First-principles data

Cu adatom (single) on Cu(100), top layer Cu_3Ta in composition was studied in r²SCAN+rVV10 (remark: not checked against measurements; a lower route may have been missed; the adatom is partly embedded, or the surface buckles under it; the added element's arrangement is assumed), where its lowest hopping diffusion barrier equals 0.628 eV and its surface exchange barrier equals 0.251 eV.
The reaction Ru(EtCp)2 → C14H17Ru* + H* (by C-H scission; Ru(EtCp)2 = bis(ethylcyclopentadienyl)ruthenium) at a full inhibitor layer of methoxytrimethylsilane (bound by SiMe3(OMe) → SiC4H11O* + ½ H2; 2.5 per nm²), less one molecule per cell, on clean ruthenium (0001) surface (1.57 nm² cell, gas at 10 Pa) was studied in transition-state theory on rev-vdW-DF2//r²SCAN+rVV10 (remark: not checked against measurements; a higher saddle may lie on the way; assumes that the H is carried off; with estimated vibrations), where its log10 of the site-normalized net reaction rate in s⁻¹ at 150 °C, with competing channels neglected equals 0.3, its log10 of the site-normalized net reaction rate in s⁻¹ at 250 °C, with competing channels neglected equals -0.1 and its log10 of the site-normalized net reaction rate in s⁻¹ at 350 °C, with competing channels neglected equals -0.3.
Within rev-vdW-DF2//r²SCAN+rVV10, the etch step *AgCl + *Cl → AgCl2(g) (the Ag is an adatom, and takes Cl from the terrace) on Cl-covered Ag(111) (3.5 Cl atoms per nm² on the terrace) (1.15 nm² cell) (remark: not checked against measurements) is found to have an activation energy of 0.02 eV.
Within transition-state theory on rev-vdW-DF2//r²SCAN+rVV10, the reaction Hf(OiPr)4 → Hf(OiPr)3* + OiPr* (Hf(OiPr)4 = tetraisopropoxohafnium) on amorphous TiO2 film surface with an areal OH density of 4.1/nm² (1.46 nm² cell, gas at 10 Pa) (remark: this method missed its lab check on sticking probabilities; a lower path may exist; one patch of a glass that a learned potential made; the product can fall back, so it assumes a further step that takes 1 s) is found to have a log10 of the site-normalized net reaction rate in s⁻¹ at 150 °C, with competing channels neglected of -4.7, a log10 of the site-normalized net reaction rate in s⁻¹ at 250 °C, with competing channels neglected of -3.5, a log10 of the site-normalized net reaction rate in s⁻¹ at 350 °C, with competing channels neglected of -3.3 and a log10 of the site-normalized net reaction rate in s⁻¹ at 450 °C, with competing channels neglected of -5.2.
The reaction N-H* + Hf(NMe2)4 → N-Hf(NMe2)3* + HNMe2 (Hf(NMe2)4 = tetrakis(dimethylamido)hafnium) at a full inhibitor layer of (dimethylamino)trimethylsilane (bound by SiMe3(NMe2) + H* → SiC3H9* + C2H7N; 2.0 per nm²), less one molecule per cell, on β-Si3N4(0001) with 6.0 OH and 6.0 NH per nm² (1.50 nm² cell) was studied in optB88-vdW//r²SCAN+rVV10 (remark: not checked against measurements; other bonds change too; the slab has a lower form), where its ΔE_rxn (separated reactants → separated products) equals -0.60 eV.
Within transition-state theory on optB88-vdW//r²SCAN+rVV10, the reaction HfCp(NMe2)3 → Hf(C5H5)(NMe2)2* + NMe2* (HfCp(NMe2)3 = (cyclopentadienyl)tris(dimethylamido)hafnium) at a full inhibitor layer of trimethylamine (bound by NMe3 → C3H8N* + ½ H2; 3.4 per nm²) on bare W(110) (1.48 nm² cell, gas at 10 Pa) (remark: not checked against measurements; from a constrained structure, not a true saddle; the final products' energy is unknown; with estimated vibrations) is found to have a log10 of the site-normalized net reaction rate in s⁻¹ at 150 °C, with competing channels neglected of -44.4, a log10 of the site-normalized net reaction rate in s⁻¹ at 250 °C, with competing channels neglected of -37.3 and a log10 of the site-normalized net reaction rate in s⁻¹ at 350 °C, with competing channels neglected of -32.4.
An O atom (bonded to 1 In, 1 Ga and 1 Zn; 3.44 Å from the defect) at an O vacancy holding one H (charge -1; as H on metal; the missing O was bonded to 1 In, 1 Ga and 1 Zn; nearest metals Ga at 1.8 Å, Zn at 2.1 Å, In at 2.3 Å, Zn at 2.9 Å and Zn at 3.2 Å) in low-density a-InGaZnO4 (ρ = 5.24 g/cm³) was studied in LAK on r²SCAN geometries (remark: such values missed their lab check; a learned potential made the glass; it may ionize in a larger cell; metals trap two of the electrons, and in HSE06 such forms are almost never as stable as charge +1), where its ¹⁷O quadrupolar coupling constant C_Q equals 3.51 MHz.
A C atom (bonded to 2 H, O and C) of intact adsorbed EtOH on adsorbate-free Co(0001) (coverage 1.19 per nm²) was studied in RPBE ΔSCF on r²SCAN+rVV10 geometries (remark: not checked against measurements), where its core-level C 1s binding-energy shift (relative to C bonded to 2 H, O and C in gaseous EtOH, after adding the adsorbate-free surface's work function) equals -0.98 eV.
Within transition-state theory on r²SCAN+rVV10, the reaction In(CH3)3(g) + NH2* → NH(In(CH3)2)* + CH4(g) (exchange with a surface group; the two bonds swap partners) at a surface Al atom on otherwise clean AlN(10-10) surface (a neighbouring N bears H, 1.23 nm² cell) (remark: not checked against measurements; the reference surface relaxed to a lower form; the surface rearranged as it relaxed) is found to have a log10 of the gas-surface reaction rate in s⁻¹ per free site at a reactant gas pressure of 1 Torr and 1100 °C of 2.0, a log10 of the gas-surface reaction rate in s⁻¹ per free site at a reactant gas pressure of 1 Torr and 1350 °C of 1.7, a log10 of the gas-surface reaction rate in s⁻¹ per free site at a reactant gas pressure of 1 Torr and 1600 °C of 1.5, a common logarithm of the rate constant in s⁻¹ for the adsorbed reactant to cross the barrier at 1100 °C of 7.1, a common logarithm of the rate constant in s⁻¹ for the adsorbed reactant to cross the barrier at 1350 °C of 8.1 and a common logarithm of the rate constant in s⁻¹ for the adsorbed reactant to cross the barrier at 1600 °C of 8.8.
Within r²SCAN ΔSCF on r²SCAN+rVV10 geometries, an Al atom (in AlCl2; bonded to 2 Cl, and to 2 O of the surface) of reacted AlCl3 (split into AlCl2 (on O and Zr) and Cl (on Zr)) on bare m-ZrO2(-111) surface (coverage 0.75 per nm²) (remark: not checked against measurements; other products may be lower) is found to have an Al 2p3/2 XPS peak shift in binding energy, referenced to Al with 3 bonded Cl neighbours in AlCl3 vapour of -3.21 eV, a ΔBE_initial(Al 2p3/2) vs. Al bonded to 3 Cl in AlCl3(g) of -1.86 eV and a final-state contribution to the Al 2p3/2 core-level shift relative to Al bonded to 3 Cl in gas-phase AlCl3 of -1.35 eV.
gaseous RuO (name: ruthenium monoxide) was studied in ωB97M-V//ωB97X-D3(BJ), where its spin multiplicity of the ground state equals 5.
the reaction Mo(CO)3(PF3)(g) → Mo(CO)3(g) + PF3(g) was studied in B2GP-PLYP-D3(BJ)//ωB97X-D3(BJ) (remark: not checked against measurements), where its bond dissociation energy at 0 K equals 1.56 eV.
Within PW6B95-D3(BJ)//ωB97X-D3(BJ), the gas-phase abstraction TiF4 + CH3 → TiF3 + CH3F (remark: the same calculation in ωB97M-V missed its lab check on activation energies) is found to have an activation enthalpy ΔH‡ at 298 K for the doublet pathway from isolated reactants of 94.7 kJ/mol.
Within ωB97X-D3(BJ), the oxidative addition reaction PtCl2(CO)2 + H2O → PtH(OH)Cl2(CO)2 in the gas phase is found to have a net atomic charge of Pt in the product from Hirshfeld population analysis of 0.49 e.
a t-Hf0.5Zr0.5O2 (110) slab in vacuum (P42/nmc, 3 cation layers) (indexed on a 3.6 × 3.6 × 5.2 Å cell, Hf and Zr in alternate planes, bare) was studied in one-shot HSE06 on r²SCAN+rVV10 orbitals and geometries (remark: not checked against measurements; the film left that phase as it relaxed, and what it became depends on the search; the k-mesh can miss a band edge), where its ionisation energy I (mean of top and bottom faces) equals 8.32 eV, its mean of the top- and bottom-surface EAs equals 2.71 eV and its computed bandgap energy (counting any surface states) equals 5.61 eV.
Within ωB97M-V//ωB97X-D3(BJ), the gas-phase dissociation EtC≡CEt → CH3CH2CC + C2H5 (parent molecule: 3-hexyne) (remark: not checked against measurements) is found to have a bond dissociation energy at 0 K of 5.42 eV.
Within BEEF-vdW on rev-vdW-DF2 geometries, an ordered monolayer of the sulfonic acid C4H10O3S (R-SO3H → RSO3* + H*, R = butyl, H* on a surface anion) on bare monoclinic HfO2(001) (2.53 molecules per nm², 2 per cell) (remark: not checked against measurements; includes a rearrangement of the surface) is found to have a SAM formation energy per molecule vs the unfunctionalized surface and gas-phase precursor (negative if exothermic) of -2.66 eV.
Within RPBE ΔSCF on r²SCAN+rVV10 geometries, a Si atom (in C3H9Si; bonded to 3 C, and to O of the surface) of the adsorbed product of the step O-H* + SiMe3(NMe2) → O-SiMe3* + HNMe2 on (111) surface of TiN with a full oxygen overlayer where the next nitrogen layer would lie and hydrogen on every third oxygen atom (coverage 1.08 per nm²) (remark: not checked against measurements; an idealized termination; the product may have lower forms; the hole is probably overscreened in this small cell) is found to have a core-level Si 2p3/2 binding-energy shift (relative to Si bonded to N and 3 C in gaseous SiMe3(NMe2), after adding the adsorbate-free surface's work function) of -1.27 eV.
Within r²SCAN+rVV10 on rescaled rev-vdW-DF2 geometries, Ga-substituted Mo(100) (one host atom replaced in the top layer) (remark: the same calculation in rev-vdW-DF2 missed its lab check on pure metals; reference state: run without spin, though it may be magnetic) is found to have an E_seg (vs. equivalent site 4.6 Å deep, negative when this site is preferred) of -1.91 eV.
The reaction SiH2Cl* → SiH2* + Cl* (decomposition of an adsorbed fragment; the group's Cl moves to a surface Si atom that is three or more bonds from its site, and its Si atom bonds to a surface Si atom that is two bonds from its site) at the two atoms of one dimer (Si-SiH2Cl and Si-Cl) on otherwise clean Si(001)-2×1, strained by +3.0% in its plane (2.51 nm² cell) was studied in RPBE//r²SCAN+rVV10 (remark: not checked against measurements; a bare dimer is flat rather than buckled in some state; on this stretched face a flat dimer may be lower), where its ΔE_r to the product at the lowest-energy site found equals -0.52 eV.
Within hybrid DFT (HSE06), an adatom of Li on free-standing monolayer 2H-MoS2 (remark: such sites, shapes and spins missed their lab check) is found to have a z(Li) − z(outer atomic plane), charge state q = 0 of 1.47 angstrom and a Bader charge of the Li atom in charge state 0 of 0.90 e.
δ-Ni5Ga3 (with the a axis shorter than b) was studied in RPBE + Boltzmann transport (remark: the same calculation in r2SCAN missed its lab check), where its phonon-limited electrical resistivity along a at 673 K equals 34.2 micro-ohm cm, its phonon-limited electrical resistivity along b at 673 K equals 46.8 micro-ohm cm, its phonon-limited electrical resistivity along c at 673 K equals 37.6 micro-ohm cm and its ρ_ph,avg at 673 K (average over directions) equals 38.8 micro-ohm cm.
Within ωB97M-V//ωB97X-D3(BJ), Cl⁺ fragment ion production via e⁻ + ScCl2(SH) → ScCl(SH) + Cl⁺ + 2e⁻ in the gas phase (remark: not checked against measurements) is found to have a reaction threshold energy from thermochemistry at 0 K of 18.11 eV.
An O atom (of a hydroxyl; neighbours Zn at 2.03 Å (which has 4 O), Zn at 2.11 Å (5 O), In at 2.28 Å (5 O); H at 1.002 Å; 1.0 Å from the defect) at interstitial H (charge +1; as a hydroxyl; nearest metals Zn at 2.4 Å, Zn at 2.5 Å, Zn at 2.7 Å, Ga at 2.9 Å and In at 2.9 Å) in a-In–Ga–Zn–O with cation ratio In:Ga:Zn = 1:3:6 was studied in HSE06 on r²SCAN geometries (remark: such values missed their lab check; a learned potential made the glass), where its ¹⁷O quadrupolar coupling constant C_Q equals -3.84 MHz and its asymmetry parameter η of the electric field gradient tensor equals 0.28.